Computed values

Task: estimate the LAK on r²SCAN geometries result for 1.0×10²¹ cm⁻³ Te-doped SiC (polytype 4H, P63mc, C-site dopant fraction 2.08%) (periodic array of neutral dopants, site beside 4 Si (hexagonal), at the undoped r2SCAN lattice, site symmetry m, no spin-orbit coupling) (remark: not checked against measurements; another form is close in energy, and other methods may prefer it; one dopant per cell can't show mixed charge states).
Answer: free carriers per dopant in the host bands 0.00